First-principles data

GGA-PBEsol predicts that tetragonal Sr₄ZnCdPb₄O₂S₁₂ (space group P4̄, tetragonal) has a K_0 of 40 GPa.
GGA-PBEsol gives hexagonal MnOs₆Ga (space group P6̄m2, hexagonal) (with the lattice vectors of MnNi₆Ga) a density of states within about 0.2 eV of the Fermi energy of 0.765 states/eV per atom.